1. alpha-BiTaO4: DFT (r2SCAN) K0 105 GPa
2. cubic elpasolite Cs2KInCl6: hybrid DFT (HSE06) calculated minimum direct band gap 5.18 eV
3. NaLiTe (space group P4/nmm): r2SCAN+rVV10 volumetric mass density 3.55 g/cm3, atomisation energy per atom 2.91 eV per atom
4. TiTeS (space group No. 156): r2SCAN+D4, for the best-conducting or the mean polarisation photon energy at which the imaginary part of the interband dielectric function reaches 1 (highest-conductivity polarization or polarization average) 0.43 eV, lowest plasmon energy for the most conductive or the average polarisation 5.86 eV
5. GeP2Br2 (space group No. 4): r2SCAN+rVV10 effective mass of electrons 0.50 m₀
6. Pd2As (space group Fm-3m): DFT (r2SCAN) net spin moment 0.0 Bohr magnetons per atom
7. SrNb2O6 (space group No. 12): DFT (r2SCAN) highest Γ-point phonon frequency without LO–TO splitting 858 cm^-1, wavenumber of the most intense Raman band in the 120–400 cm⁻¹ region 134 cm^-1, Raman scattering efficiency of the strongest peak in the 120–400 cm⁻¹ range 227.6 10⁻⁹ per cm and steradian, total Raman scattering efficiency in the 120–400 cm⁻¹ range (excluding LO modes) 697.3 10⁻⁹ per cm and steradian, contribution of the strongest Raman mode between 120 and 400 cm⁻¹ to the total peak area above 50 cm⁻¹ (without longitudinal optical modes) 15 %
8. ordered HfSe0.5S1.5 (space group No. 166): r2SCAN+rVV10 with independent particles and r2SCAN+rVV10's gap, where absorption reaches 1 per μm photon energy at α = 1 × 10⁴ cm⁻¹ 1.52 eV